r2SCAN+rVV10 gives MgZnPN3 (Cc) a crystal density of 4.26 g cm⁻³, an energy above the convex hull of competing phases of 1 meV/atom and a cohesive energy per atom of 4.46 eV atom⁻¹.
r2SCAN+rVV10 gives KNaNb2Te4 (P21/m) a crystal density of 5.92 g cm⁻³, an energy above the convex hull of competing phases of 58 meV/atom, a cohesive energy per atom of 3.96 eV atom⁻¹ and a DOS(E_F) of 0.27 per eV per atom.
r²SCAN gives YHf5Zr10O29Cl (P1) a crystal density of 7.00 g cm⁻³ and a cohesive energy per atom of 7.39 eV atom⁻¹.
r²SCAN gives TlY(C2O4)2·4H2O (I41/a) a crystal density of 3.00 g cm⁻³, an energy above the convex hull of competing phases of 35 meV/atom and a cohesive energy per atom of 4.85 eV atom⁻¹.
r²SCAN predicts that KGdHfO4 (P-421m) has a crystal density of 6.85 g cm⁻³, an energy above the convex hull of competing phases of 1 meV/atom and a cohesive energy per atom of 6.57 eV atom⁻¹.
r²SCAN predicts that Mn3Pt4Ga (I4/mmm) has a crystal density of 14.31 g cm⁻³, an energy above the convex hull of competing phases of 22 meV/atom, a cohesive energy per atom of 5.13 eV atom⁻¹ and a DOS(E_F) of 0.26 per eV per atom.
r²SCAN predicts that Na4CaPd15 (P4/mmm) has a crystal density of 9.02 g cm⁻³, an energy above the convex hull of competing phases of 116 meV/atom, a cohesive energy per atom of 3.51 eV atom⁻¹ and a DOS(E_F) of 0.92 per eV per atom.
r²SCAN predicts that Pd5Se4 (C2/m) has a crystal density of 8.54 g cm⁻³, an energy above the convex hull of competing phases of 118 meV/atom and a DOS(E_F) of 0.57 per eV per atom.
r²SCAN gives Hf2Zr4Ru7Ag2 (I4/mmm) a crystal density of 10.72 g cm⁻³, a cohesive energy per atom of 6.21 eV atom⁻¹ and a DOS(E_F) of 0.262 per eV per atom.
r²SCAN gives V3Te (Pm-3n) a crystal density of 8.00 g cm⁻³, an energy above the convex hull of competing phases of 130 meV/atom, a cohesive energy per atom of 4.26 eV atom⁻¹ and a DOS(E_F) of 0.61 per eV per atom.
r2SCAN+U gives Al3VO6 (R-3) a crystal density of 4.25 g cm⁻³ and an energy above the convex hull of competing phases of 18 meV/atom.
GGA-PBEsol predicts that Ca4Sb5 (I4/mmm) has a crystal density of 4.95 g cm⁻³, an energy above the convex hull of competing phases of 239 meV/atom and a DOS(E_F) of 0.41 per eV per atom.
r²SCAN predicts that AlIr2O6 (P42/mnm) has a crystal density of 9.33 g cm⁻³, a cohesive energy per atom of 5.45 eV atom⁻¹ and a DOS(E_F) of 0.351 per eV per atom.
r²SCAN predicts that Mg2RuH6 (Fm-3m) has a crystal density of 3.59 g cm⁻³, an energy above the convex hull of competing phases of -94 meV/atom and a cohesive energy per atom of 3.04 eV atom⁻¹.
rev-vdW-DF2 predicts that SrPb2SbAs (R3m) has a crystal density of 7.11 g cm⁻³ and an energy above the convex hull of competing phases of 7 meV/atom.
r2SCAN+rVV10 predicts that LiSbN2 (I41/amd) has a crystal density of 6.07 g cm⁻³, an energy above the convex hull of competing phases of 168 meV/atom and a cohesive energy per atom of 3.60 eV atom⁻¹.